First-principles data

Within r²SCAN, substitutional Al on the Ir site in amorphous Ir<sub>45</sub>Ta<sub>55</sub> (averaged over sites) (remark: not checked against measurements; a learned potential made the glass; only 2 sites gave a value; sites were chosen for an easy hop of the host's atom) is found to have a binding energy to a neighbouring Ir vacancy (positive if they attract) of -0.28 eV and a barrier to hop into a neighbouring Ir vacancy of 0.98 eV.